With the learned potential PET-MAD, at its own relaxed structure and not DFT's, we obtain for CuBe3 (Pm-3n) a V0 (MLIP-relaxed structure) of 9.01 Å³ per atom, a ML-potential energy of formation for structures optimised with the same potential of 0.039 eV per atom and a ΔE_MLIP vs. competing phases (all phases MLIP-relaxed) of 145 meV atom⁻¹.
Calculations on Tc1 Zr2 (#139) with the learned potential PET-MAD, at its own relaxed structure and not DFT's yield a V0 (MLIP-relaxed structure) of 20.03 Å³ per atom, a ML-potential energy of formation for structures optimised with the same potential of -0.388 eV per atom and a ΔE_MLIP vs. competing phases (all phases MLIP-relaxed) of -26 meV atom⁻¹.
With the learned potential PET-OMATPES, at its own relaxed structure and not DFT's, we obtain for Gd1 H7 Mn1 Re1 (#160) a V0 (MLIP-relaxed structure) of 9.30 Å³ per atom, a ML-potential energy of formation for structures optimised with the same potential of -0.282 eV per atom and a ΔE_MLIP vs. competing phases (all phases MLIP-relaxed) of 27 meV atom⁻¹.
With the learned potential PET-MAD, at its own relaxed structure and not DFT's, we obtain for Na2 Pd2 Sb1 (#166) a V0 (MLIP-relaxed structure) of 19.75 Å³ per atom, a ML-potential energy of formation for structures optimised with the same potential of -0.392 eV per atom and a ΔE_MLIP vs. competing phases (all phases MLIP-relaxed) of 109 meV atom⁻¹.
With the learned potential PET-MAD, at its own relaxed structure and not DFT's, we obtain for Au5 O1 Ti2 (#164) a V0 (MLIP-relaxed structure) of 15.68 Å³ per atom, a ML-potential energy of formation for structures optimised with the same potential of -0.775 eV per atom and a ΔE_MLIP vs. competing phases (all phases MLIP-relaxed) of 134 meV atom⁻¹.
With the learned potential PET-MAD, at its own relaxed structure and not DFT's, we obtain for Cl4 In1 Nb2 O2 (#25) a V0 (MLIP-relaxed structure) of 22.97 Å³ per atom, a ML-potential energy of formation for structures optimised with the same potential of -1.788 eV per atom and a ΔE_MLIP vs. competing phases (all phases MLIP-relaxed) of 83 meV atom⁻¹.
Calculations on Rb2 S1 Te2 Ti1 (#36) with the learned potential PET-MAD, at its own relaxed structure and not DFT's yield a V0 (MLIP-relaxed structure) of 37.36 Å³ per atom, a ML-potential energy of formation for structures optimised with the same potential of -1.272 eV per atom and a ΔE_MLIP vs. competing phases (all phases MLIP-relaxed) of 46 meV atom⁻¹.
Calculations on BaPdBi (P213) with the learned potential PET-MAD, at its own relaxed structure and not DFT's yield a V0 (MLIP-relaxed structure) of 31.92 Å³ per atom, a ML-potential energy of formation for structures optimised with the same potential of -0.818 eV per atom and a ΔE_MLIP vs. competing phases (all phases MLIP-relaxed) of 35 meV atom⁻¹.
Calculations on Ba3 Ge3 H2 (#12) with the learned potential PET-MAD, at its own relaxed structure and not DFT's yield a V0 (MLIP-relaxed structure) of 28.36 Å³ per atom, a ML-potential energy of formation for structures optimised with the same potential of -0.657 eV per atom and a ΔE_MLIP vs. competing phases (all phases MLIP-relaxed) of 21 meV atom⁻¹.
Calculations on Li4VMoP4 (P-42m) with the learned potential PET-OMATPES, at its own relaxed structure and not DFT's yield a V0 (MLIP-relaxed structure) of 20.86 Å³ per atom, a ML-potential energy of formation for structures optimised with the same potential of -0.566 eV per atom and a ΔE_MLIP vs. competing phases (all phases MLIP-relaxed) of 206 meV atom⁻¹.
With the learned potential PET-MAD, at its own relaxed structure and not DFT's, we obtain for Hf2 N2 Sb1 (#139) a V0 (MLIP-relaxed structure) of 17.33 Å³ per atom, a ML-potential energy of formation for structures optimised with the same potential of -1.365 eV per atom and a ΔE_MLIP vs. competing phases (all phases MLIP-relaxed) of 139 meV atom⁻¹.
With the learned potential PET-MAD, at its own relaxed structure and not DFT's, we obtain for PtTeS (Pca21) a V0 (MLIP-relaxed structure) of 25.44 Å³ per atom, a ML-potential energy of formation for structures optimised with the same potential of -0.308 eV per atom and a ΔE_MLIP vs. competing phases (all phases MLIP-relaxed) of 148 meV atom⁻¹.
With the learned potential PET-MAD, at its own relaxed structure and not DFT's, we obtain for Ca1 H8 Re1 (#8) a V0 (MLIP-relaxed structure) of 8.13 Å³ per atom, a ML-potential energy of formation for structures optimised with the same potential of -0.226 eV per atom and a ΔE_MLIP vs. competing phases (all phases MLIP-relaxed) of 54 meV atom⁻¹.
With the learned potential PET-MAD, at its own relaxed structure and not DFT's, we obtain for Li5 P2 Pt2 (#166) a V0 (MLIP-relaxed structure) of 13.76 Å³ per atom, a ML-potential energy of formation for structures optimised with the same potential of -0.765 eV per atom and a ΔE_MLIP vs. competing phases (all phases MLIP-relaxed) of 36 meV atom⁻¹.
With the learned potential PET-MAD, at its own relaxed structure and not DFT's, we obtain for Cu4 Na1 Sb1 (#63) a V0 (MLIP-relaxed structure) of 16.80 Å³ per atom, a ML-potential energy of formation for structures optimised with the same potential of -0.093 eV per atom and a ΔE_MLIP vs. competing phases (all phases MLIP-relaxed) of 54 meV atom⁻¹.
With the learned potential PET-MAD, at its own relaxed structure and not DFT's, we obtain for In1 Ta1 Ti2 (#225) a V0 (MLIP-relaxed structure) of 17.74 Å³ per atom, a ML-potential energy of formation for structures optimised with the same potential of -0.105 eV per atom and a ΔE_MLIP vs. competing phases (all phases MLIP-relaxed) of 50 meV atom⁻¹.
Calculations on Li1 O6 Sb1 W1 (#143) with the learned potential PET-MAD, at its own relaxed structure and not DFT's yield a V0 (MLIP-relaxed structure) of 12.23 Å³ per atom, a ML-potential energy of formation for structures optimised with the same potential of -1.910 eV per atom and a ΔE_MLIP vs. competing phases (all phases MLIP-relaxed) of 141 meV atom⁻¹.
With the learned potential PET-MAD, at its own relaxed structure and not DFT's, we obtain for Cd2 F6 In1 Nb1 (#146) a V0 (MLIP-relaxed structure) of 17.93 Å³ per atom, a ML-potential energy of formation for structures optimised with the same potential of -2.336 eV per atom and a ΔE_MLIP vs. competing phases (all phases MLIP-relaxed) of 59 meV atom⁻¹.
Calculations on Be3 Pt1 (#223) with the learned potential PET-MAD, at its own relaxed structure and not DFT's yield a V0 (MLIP-relaxed structure) of 10.10 Å³ per atom, a ML-potential energy of formation for structures optimised with the same potential of -0.448 eV per atom and a ΔE_MLIP vs. competing phases (all phases MLIP-relaxed) of 121 meV atom⁻¹.
Calculations on Ir1 P1 Pt1 (#216) with the learned potential PET-MAD, at its own relaxed structure and not DFT's yield a V0 (MLIP-relaxed structure) of 14.71 Å³ per atom, a ML-potential energy of formation for structures optimised with the same potential of -0.361 eV per atom and a ΔE_MLIP vs. competing phases (all phases MLIP-relaxed) of 116 meV atom⁻¹.
With the learned potential PET-MAD, at its own relaxed structure and not DFT's, we obtain for Mg2 Te3 Tl2 (#166) a V0 (MLIP-relaxed structure) of 35.78 Å³ per atom, a ML-potential energy of formation for structures optimised with the same potential of -0.721 eV per atom and a ΔE_MLIP vs. competing phases (all phases MLIP-relaxed) of 66 meV atom⁻¹.
With the learned potential PET-MAD, at its own relaxed structure and not DFT's, we obtain for N1 O1 Sc3 (#44) a V0 (MLIP-relaxed structure) of 13.65 Å³ per atom, a ML-potential energy of formation for structures optimised with the same potential of -2.176 eV per atom and a ΔE_MLIP vs. competing phases (all phases MLIP-relaxed) of 57 meV atom⁻¹.
With the learned potential PET-MAD, at its own relaxed structure and not DFT's, we obtain for Ca2 H2 P1 (#164) a V0 (MLIP-relaxed structure) of 17.64 Å³ per atom, a ML-potential energy of formation for structures optimised with the same potential of -0.727 eV per atom and a ΔE_MLIP vs. competing phases (all phases MLIP-relaxed) of 186 meV atom⁻¹.
With the learned potential PET-MAD, at its own relaxed structure and not DFT's, we obtain for Ca3Pt4P4 (R3) a V0 (MLIP-relaxed structure) of 21.81 Å³ per atom, a ML-potential energy of formation for structures optimised with the same potential of -1.068 eV per atom and a ΔE_MLIP vs. competing phases (all phases MLIP-relaxed) of 116 meV atom⁻¹.
Calculations on Bi1 I2 Lu2 (#164) with the learned potential PET-MAD, at its own relaxed structure and not DFT's yield a V0 (MLIP-relaxed structure) of 34.63 Å³ per atom, a ML-potential energy of formation for structures optimised with the same potential of -1.141 eV per atom and a ΔE_MLIP vs. competing phases (all phases MLIP-relaxed) of 45 meV atom⁻¹.
With the learned potential PET-OMat, at its own relaxed structure and not DFT's, we obtain for N5 Nd1 Si3 (#44) a V0 (MLIP-relaxed structure) of 13.54 Å³ per atom, a ML-potential energy of formation for structures optimised with the same potential of -0.691 eV per atom and a ΔE_MLIP vs. competing phases (all phases MLIP-relaxed) of 553 meV atom⁻¹.
Calculations on H2 Ta1 W1 (#53) with the learned potential PET-MAD, at its own relaxed structure and not DFT's yield a V0 (MLIP-relaxed structure) of 9.61 Å³ per atom, a ML-potential energy of formation for structures optimised with the same potential of 0.055 eV per atom and a ΔE_MLIP vs. competing phases (all phases MLIP-relaxed) of 173 meV atom⁻¹.
Calculations on Al2 Hg2 Te5 (#44) with the learned potential PET-MAD, at its own relaxed structure and not DFT's yield a V0 (MLIP-relaxed structure) of 34.02 Å³ per atom, a ML-potential energy of formation for structures optimised with the same potential of -0.397 eV per atom and a ΔE_MLIP vs. competing phases (all phases MLIP-relaxed) of 39 meV atom⁻¹.
With the learned potential PET-OMATPES, at its own relaxed structure and not DFT's, we obtain for Ca1 N1 Ni1 Y1 (#129) a V0 (MLIP-relaxed structure) of 18.77 Å³ per atom, a ML-potential energy of formation for structures optimised with the same potential of -0.745 eV per atom and a ΔE_MLIP vs. competing phases (all phases MLIP-relaxed) of 305 meV atom⁻¹.
With the learned potential PET-MAD, at its own relaxed structure and not DFT's, we obtain for Cs1 Se4 Sn1 Y1 (#6) a V0 (MLIP-relaxed structure) of 35.23 Å³ per atom, a ML-potential energy of formation for structures optimised with the same potential of -1.333 eV per atom and a ΔE_MLIP vs. competing phases (all phases MLIP-relaxed) of 37 meV atom⁻¹.
Calculations on C2 N4 Zr1 (#10) with the learned potential PET-MAD, at its own relaxed structure and not DFT's yield a V0 (MLIP-relaxed structure) of 17.44 Å³ per atom, a ML-potential energy of formation for structures optimised with the same potential of -0.523 eV per atom and a ΔE_MLIP vs. competing phases (all phases MLIP-relaxed) of 91 meV atom⁻¹.
Calculations on NaAcGeS4 (P21) with the learned potential PET-MAD, at its own relaxed structure and not DFT's yield a V0 (MLIP-relaxed structure) of 27.13 Å³ per atom, a ML-potential energy of formation for structures optimised with the same potential of -1.370 eV per atom and a ΔE_MLIP vs. competing phases (all phases MLIP-relaxed) of 45 meV atom⁻¹.